Al₃GaP₃As in Amm2 by LDA → computed widest gap near the Fermi level 1.175 eV, computed gap between filled and empty levels 1.175 eV
K2Sc2TeSeS2 in Cm by r²SCAN → hole mass (harmonic mean over directions) 0.398 m_e, shear modulus (Hill average) 26.98 GPa, Young's modulus (Hill average) 66.82 GPa, energy of mixing from KScTeS and KScSeS in the C2/m structure 4.991 meV/atom, Poisson's ratio (Hill average) 0.238, longitudinal speed of sound in a polycrystal 4.739 km/s
Ni₂CuGeO₆ in R3 by AM05 → density of states within about 0.4 eV of the Fermi level 0.545 states/eV per atom, spin polarisation near the Fermi level -25.34 %, largest spin moment on one atom 1.212 μB
SnMg₃Se₄ (100) surface in I4̄2m, 15.4 Å film by GGA-PBEsol → work function 5.19 eV
Cr₄V₅ (110) surface in I4/mmm, 12.3 Å film by LDA → work function 4.71 eV
InNi₂U₂ (100) surface in P4/mbm, 3.7 Å film by BEEF-vdW (remark: doubtful) → work function 3.71 eV
Pd₃Mg₂Si in R3̄m, Ge_Si, 1 in 4 by HSE → density of states within about 0.4 eV of the Fermi level 0.192 states/eV per atom
TaRh4Al5 in P4/mmm, (110) surface, 4.2 Å film by optB88-vdW → work function 4.74 eV
Rh₄TiLa₂Si₃ in C222, Al_Si (5-fold site), 1 in 9 by vdW-DF2 → density of states within about 0.4 eV of the Fermi level 0.719 states/eV per atom
Fe₃O₄ (ferroferric oxide) in I4₁/amd, Os_Fe (6-fold site), 1 in 12 by GGA-PBEsol (remark: doubtful) → substitution energy 4.13 eV
RhTi₂C in R3̄m, B_C, 1 in 7 by r²SCAN → density of states within about 0.4 eV of the Fermi level 0.648 states/eV per atom
PdNi4In in F-43m, Cd substituting for In, 1 in 4 by r²SCAN+rVV10 → density of states within about 0.4 eV of the Fermi level 1.077 states/eV per atom
MgZn2-type Cd₂Yb, neutral Yb_Cd (6-fold site), 36-atom cell, Yb-rich by SevenNet-0 (machine-learned potential) → defect formation energy -0.02 eV
ordered Hf₀.₅Ti₀.₅B₂ (100) surface in I4̄m2, 4.8 Å film by SCAN+rVV10 (remark: doubtful: it includes the strain energy of another functional's geometry) → surface energy 4.08 J/m²
CoBaSe₂O₈ in R3̄ by r²SCAN → computed widest gap near the Fermi level 1.825 eV, computed gap between filled and empty levels 1.825 eV
Sn₂CeLi in Cmcm by GGA-PBEsol → density of states within about 0.2 eV of the Fermi level 2.455 states/eV per atom, spin polarisation near the Fermi level 84.22 %, largest spin moment on one atom 0.884 μB